Calculated properties

r2SCAN gives Ba<sub>3</sub>FeNb<sub>2</sub>O<sub>9</sub> [P-3m1] a shear modulus of 79 GPa and a Young's modulus of 200 GPa. HSE06+D3 gives Cu<sub>3</sub>NbTe<sub>2</sub>Se<sub>2</sub> [Cmm2] a formation energy of -0.41 eV/atom.